DFT results

CaLi (space group Pm-3m, no. 221), wavelength: 633, thickness: 10 / r²SCAN / least plasma energy over polarisations: 5.72 eV / energy of the lowest plasmon: 4.85 eV / width of the clear window above the lowest plasmon: 0.00 eV / width of the hyperbolic range of photon energy: 0.00 eV
CaGe2Li (space group Pnma, no. 62) / GGA-PBEsol / formation energy: -0.5 eV/atom
Cs3Pb2I2Cl5 (space group I4/mmm) / HSE / computed least direct gap: 2.97 eV
Ca2Pd2Ga (space group C2/c) / r2SCAN, for the best-conducting or the mean polarisation / energy of the lowest plasmon for the best-conducting or the mean polarisation: 10.74 eV
GeLa2NiP (space group P63/mmc, no. 194) / GGA-PBEsol / net magnetic moment: 0.0 μB/atom
LuPdZn (space group Pnma, no. 62) / r2SCAN+rVV10 / volume: 18 Å³/atom
BrCs2Nb3Sn5 (space group P-6m2, no. 187) / r²SCAN (remark: the magnetic order is undecided) / largest atomic moment: 0.11 μB / magnetisation: 0.02 T / size of the spin polarisation at Fermi level: 2 % / lead of parallel spins over the best other order: 3 meV per magnetic atom
NdCo2Ru2B4 (space group P-4) / r2SCAN+rVV10 / spin polarisation of the current, negative for the minority spin: 0.0 % / root-mean-square Fermi velocity: 2.07 10⁵ m/s / lowest plasma frequency of any direction: 1.14 eV / resistivity times mean free path: 34.7 10⁻¹⁶ Ω m² / resistivity times mean free path, along the best axis: 18.0 10⁻¹⁶ Ω m² / resistivity times mean free path, along the worst axis: 64.9 10⁻¹⁶ Ω m²